Calculated properties

MgZnS2 (space group Pmc21)
functional: r²SCAN
relative energy vs. the R3m polymorph: -7.63 meV per atom

rock-salt germanium carbide
functional: PBEsol+SOC
remark: doubtful: it includes the strain energy of another functional's geometry
relative energy vs. the R3m polymorph: 750.3 meV per atom